Calculated properties

| Crystal | Case | Theory | Remark | Result |
|---|---|---|---|---|
| bare Ir(111) facet | reaction MoF6 → MoF5* + F* (dissociative adsorption), lateral cell area of 1.02 nm² | r2SCAN+rVV10 | this method missed its lab check on barriers; a lower path may exist; other bonds change too | activation energy from the adsorbed state 0.44 eV; transition-state energy relative to the separated reactants -0.70 eV; energy barrier of the reverse step 0.07 eV; overall reaction barrier, maximum energy rise from any state to a subsequent state 0.44 eV |
| α-cristobalite SiO2(101) with 4.9 single silanols per nm² | etch step (*O)3SiF + H2O(g) + H2O(g) → (*O)2SiF(OH) + *OH + H2O(g) (H2O breaking the Si-O back bond, with a second H2O as the proton's relay), 1.63 nm² cell | HSE06-D3(BJ)//r2SCAN+rVV10 | r2SCAN+rVV10 missed its lab check on barriers | activation energy from the adsorbed state 1.46 eV; transition-state energy relative to the separated reactants 0.34 eV; activation energy of the reverse reaction starting from the adsorbed products 0.38 eV |
| amorphous Si3N4 with 4.3×10¹⁴ cm⁻² NH2 and 4.3×10¹⁴ cm⁻² NH | reaction Mo(MeCp)(CO)2(NO) → Mo(MeCp)(CO)(NO)* + CO (Mo(MeCp)(CO)2(NO) = dicarbonyl(methylcyclopentadienyl)(nitrosyl)molybdenum), slab cell with a surface area of 1.16 nm² | rev-vdW-DF2//r2SCAN+rVV10 | r2SCAN+rVV10 missed its lab check on barriers; its edge-sharing tetrahedra may be unusually reactive; one patch of a glass that a learned potential made; the slab has a lower form | activation barrier from the adsorbed state 1.29 eV; transition-state energy relative to the separated reactants 0.53 eV |
| Si(100)-(2×1) slab fully H-capped at the dimers, one H per dimer atom | etch step (*Si)SiF3 + HCl(g) → *SiH + SiClF3(g) (HCl breaking the last Si-Si back bond; once the site has reacted with 2 HF), A = 1.18 nm² per surface cell | rev-vdW-DF2//r2SCAN+rVV10 | r2SCAN+rVV10 missed its lab check on barriers; a lower path may exist; other bonds change too | activation energy from the adsorbed state 1.68 eV; transition-state energy relative to the separated reactants 1.50 eV; activation energy of the reverse reaction, measured from the adsorbed products 1.82 eV |
| chlorinated α-Al2O3(0001), with 5.1 terminal Cl and 5.1 bridging OH per nm² | etch step *AlCl + *OH + HCl(g) → *AlCl-Cl + H2O(g) (HCl turning OH into H2O), A = 1.37 nm² per surface cell | ωB97M-V//r2SCAN+rVV10 | not checked against measurements | activation energy from the adsorbed state 1.53 eV; transition-state energy relative to the separated reactants 1.39 eV |
| bare TiN(100) | reaction BuCHCH2 → C6H11* + H* (by C-H scission, on the surface's metal atoms; BuCHCH2 = 1-hexene), 1.16 nm² cell | r2SCAN+rVV10 | this method missed its lab check on barriers; crowded by its periodic images | activation barrier from the adsorbed state 1.33 eV |
| OH-passivated 4H-SiC(0001) (one Si–OH bond per topmost Si) | reaction O-H* + HfCl4 → O-HfCl3* + HCl, slab cell with a surface area of 0.98 nm² | rev-vdW-DF2//r2SCAN+rVV10 | r2SCAN+rVV10 missed its lab check on barriers; an unconfirmed saddle; on the hexagonally stacked one of this polytype's two terraces | activation barrier from the adsorbed state 0.25 eV; transition-state energy relative to the separated reactants -0.58 eV |
| Si(110) with H termination away from the reaction site | reaction AsH3(g) → AsH2* + H* (dissociative adsorption; AsH2 goes to the Si atom and H to the Ge atom) at two bonded surface atoms (bare Si and bare Ge), lateral cell area of 1.25 nm² | RPBE//r2SCAN+rVV10 | r2SCAN+rVV10 missed its lab check on barriers | activation energy from the adsorbed state 0.54 eV; transition-state energy relative to the separated reactants 0.41 eV; energy barrier of the reverse step 1.72 eV |
| bare amorphous HfO2 surface | ligand transfer O* + NbF5 → O-NbF4* + F*, which hands F to a top Hf atom (originally bonded to 5 O), A = 1.19 nm² per surface cell | rev-vdW-DF2//r2SCAN+rVV10 | not checked against measurements; a higher saddle may lie on the way; a ligand has nearly transferred in the adsorbed state; one patch of a glass that a learned potential made | activation energy from the adsorbed state 0.30 eV |